DFT results

cubic CrMnO3 in Im-3, No. 204
functional: r2SCAN meta-GGA
formation energy: -2.17 eV per atom